DFT results

GaB4AsSb4 (Cm) (-3.6% biaxial strain in the (001) plane) was studied in r2SCAN, where its unit-cell parameter a equals 12.02 Å, its cell length b equals 3.624 Å, its length of lattice vector c equals 9.335 Å, its crystallographic density D_x equals 6.208 g/cm^3, its mean NN distance equals 2.208 Å and its smallest first-neighbour distance of arsenic equals 2.063 Å.
Within r2SCAN, YScO3 (Pnma) (+1% uniaxial strain along [100]) is found to have a unit-cell parameter a of 5.781 Å, a cell length b of 7.894 Å, a length of lattice vector c of 5.416 Å, a crystallographic density D_x of 4.888 g/cm^3, a mean NN distance of 2.122 Å and a smallest first-neighbour distance of scandium of 2.089 Å. Experimentally, unstrained YScO3 (perovskite, Pnma) has a density of 4.931 g/cm³ (from unit-cell volume).
Within HSE06, Fe6AlSi (P4/mmm) (remark: doubtful: it relaxed to a cell whose proportions differ from the given one's by over 8%) is found to have a theoretical E_gap of 0.00 eV.
Within MEAM (force field), Cu3Au-type PtCu3 (+3% strain along [110], no Poisson relaxation) is found to have a total energy per atom referenced to zero strain of 7.610 meV per atom and a tension-positive uniaxial stress of 6.057 GPa.
Within HSE06, AgAuZnSiTe4 (I-4) is found to have a unit-cell parameter a of 6.115 Å, a length of lattice vector c of 12.73 Å, a crystallographic density D_x of 6.337 g/cm^3 and a mean NN distance of 2.616 Å.
Within r2SCAN, CoNiSi2 (P2_1) is found to have a mean atomic volume of 10.8 A^3/atom.
Within r2SCAN, Rb2GeClBr5 (I4mm) (+2.4% biaxial (001) strain at constant perpendicular cell length) is found to have a theoretical E_gap of 1.31 eV.
Within PBEsol, TaNbW6 (Cmmm) is found to have a formation energy from the elements of -0.08 eV/atom.
Within LDA, Sc2VAsO8 (I-4) (+2% strain along [001], no Poisson relaxation) (remark: doubtful) is found to have a direction-averaged hole mass m_h (harmonic mean) of 2.580 mₑ.
Within PBEsol, Sc4ZrNi5 (P4/mmm) is found to have a formation energy from the elements of -0.47 eV/atom.
W2RuPt9 (P4/mmm) was studied in PET-OMat-S (machine-learned potential), where its formation energy from the elements equals -0.07 eV/atom.
Within PET-OMAD-S (machine-learned potential), Cu3InSb2 (Cmcm) is found to have a polycrystalline shear modulus in the Voigt-Reuss-Hill approximation of 32.83 GPa, a modulus of elasticity (Hill average) of 87.19 GPa, a polycrystalline Poisson's ratio ν (Hill average) of 0.328, a longitudinal sound speed in the polycrystalline material of 3.953 km/s, a shear sound speed (polycrystalline) of 2.001 km/s and a Debye temperature from elastic constants of 252.4 K.
Within PBEsol, In6Al2Sb3As5 (R3m) (at 2 GPa) is found to have a mean atomic volume of 28.2 A^3/atom.
Within r2SCAN+rVV10, Cr4AgZnS8 (F-43m) is found to have a near-Fermi-level density of states (DOS, window half-width ≈ 0.4 eV) of 0.321 states/eV per atom, a spin polarization ratio near the Fermi energy of 71.18 % and a largest local magnetic moment (spin contribution) of 2.839 μ_B.
C5FeSe5 (C2/c) was studied in HSE06, where its conduction-band effective mass equals 2.83 mₑ.
Within PBEsol, TaWN2 (Imm2) is found to have a near-Fermi-level density of states (DOS, window half-width ≈ 0.2 eV) of 0.344 states/eV per atom, a polycrystalline shear modulus in the Voigt-Reuss-Hill approximation of 223.0 GPa, a modulus of elasticity (Hill average) of 560.5 GPa, a polycrystalline Poisson's ratio ν (Hill average) of 0.257, a longitudinal sound speed in the polycrystalline material of 6.568 km/s and a shear sound speed (polycrystalline) of 3.758 km/s.
RuAgF6 (R-3) was studied in HSE06, where its magnetic moment per atom equals 0.38 μB/atom.
Within HSE06, Zr3In2Ga (P4/mmm) (-0.75% uniaxial strain along [100]) is found to have a near-Fermi-level density of states (DOS, window half-width ≈ 0.2 eV) of 0.538 states/eV per atom, a total energy per atom referenced to zero strain of 0.617 meV per atom and a tension-positive uniaxial stress of -1.345 GPa.
Mg2AsBiO6 (R3) was studied in PBEsol, where its formation energy from the elements equals -1.90 eV/atom.
CrTe2 (chromium ditelluride) (Pnnm) was studied in MACE-MPA-0 (machine-learned potential) (remark: not the ground state), where its mean atomic volume equals 25.8 A^3/atom.
Within r2SCAN, Zr2GeC (P6_3/mmc) (in the unit cell of Zr2PbC) is found to have a near-Fermi-level density of states (DOS, window half-width ≈ 0.2 eV) of 0.443 states/eV per atom.
Within PBEsol, Er2CF2 (P-3m1) is found to have a magnetic moment per atom of 1.20 μB/atom.
BaAg2SiSe2Te2 (Fmm2) was studied in PBEsol (remark: without LO-TO splitting), where its top zone-centre optical mode equals 407 cm⁻¹.
Within PET-OMat-S (machine-learned potential), Hg2GaAlCl4 (Cm) is found to have a B_0 of 4 GPa.
Within HISS, La2Zr2O7 (lanthanum zirconate) (Fd-3m) (biaxially strained by +1% in the (001) plane) (remark: doubtful) is found to have a direction-averaged hole mass m_h (harmonic mean) of 0.827 mₑ.
NpOs2Si2 (I4/mmm) was studied in PBEsol, where its crystallographic density D_x equals 13.78 g/cm^3, its mean NN distance equals 2.536 Å, its unit-cell parameter a equals 4.109 Å, its length of lattice vector c equals 9.620 Å and its avg. NN distance at the Os site (4 neighbors) equals 2.384 Å.
Within PBEsol, Y2Pt6Al (C2/m) (biaxially strained by -1.5% in the (001) plane) is found to have a mean atomic volume of 17.3 A^3/atom.
Within rev-vdW-DF2, Ge5Se6 (R-3m) is found to have a near-Fermi-level density of states (DOS, window half-width ≈ 0.4 eV) of 0.463 states/eV per atom.
CuSn3 (Pm-3m) (in the unit cell of CuIn3) was studied in WC, where its theoretical E_gap equals 0.00 eV.
Within B1WC, MgMo5Se8 (F-43m) is found to have a theoretical E_gap of 0.91 eV.
Within BEEF-vdW, Hf2Mn3Fe (R-3m) is found to have a spin polarization ratio near the Fermi energy of 16.90 % and a largest local magnetic moment (spin contribution) of 1.597 μ_B.
Within HSE06, Ga6PAs5 (C2) (+2% strain applied along the [100] axis) is found to have a theoretical E_g (direct) of 1.353 eV, a direction-averaged hole mass m_h (harmonic mean) of 0.147 mₑ, a total energy per atom referenced to zero strain of 3.046 meV per atom and a tension-positive uniaxial stress of 2.176 GPa.